First-principles data

Q: What does WC give for L12 Pd3Fe [Pm-3m] (-2.4% biaxial strain in the (001) plane)?
A: The magnetization M is 1.06 μB per atom.
Measurements on unstrained Pd3Fe (Cu3Au type, Pm-3m) find a saturation moment per atom of 1 μB (approximate value).

Task: estimate the r2SCAN result for monoclinic MgY2CrO6 [P21/c].
Answer: magnetization M 0.20 μB per atom

Q: What does r2SCAN give for rhombohedral TiV3O6 [R3] ((0001) plane strained biaxially by +1%, remaining dimensions unchanged)?
A: The magnetization M is 0.15 μB per atom.

Task: estimate the PBE0 result for hexagonal perovskite rubidium nickel chloride (+2% strain applied along the [0001] axis).
Answer: magnetization M 0.40 μB per atom

Q: What does r2SCAN give for tetragonal FePtNi [I4mm]?
A: The magnetization M is 1.38 μB per atom.

Q: What does PBE give for tetragonal CrMoC2 [P4/mmm]?
A: The magnetization M is 0.48 μB per atom.

Q: What does PBE give for Ir2CoSn7 [I4/mmm]?
A: The magnetization M is 0.00 μB per atom.

Task: estimate the PBE result for tetragonal Gd2YO2 [I4/mmm].
Answer: magnetization M 2.88 μB per atom

Task: estimate the PBEsol result for RhCo4 [I4/mmm].
Answer: magnetization M 1.42 μB per atom

Q: What does PBE give for tetragonal NiAg [P4/mmm]?
A: The magnetization M is 0.15 μB per atom.

Task: estimate the PBE result for monoclinic MgCoTe4 [P21/c].
Answer: magnetization M 0.16 μB per atom

Task: estimate the PBE result for orthorhombic Co3NiB2 [Fmm2] (+1.5% strain applied along the [010] axis).
Answer: magnetization M 0.46 μB per atom

Task: estimate the PW91 result for rhombohedral Mn2RuNbO6 [R3] (remark: not the ground state).
Answer: magnetization M 0.90 μB per atom

Task: estimate the r2SCAN result for NdBO3 [Pnma] (at 3 GPa).
Answer: magnetization M 0.60 μB per atom

Q: What does PBE+U give for Mn2TlIn3O8 [R3m]?
A: The magnetization M is 0.00 μB per atom.

Task: estimate the PBE+U result for monoclinic BaFe2Al2O7 [C2/c].
Answer: magnetization M 0.00 μB per atom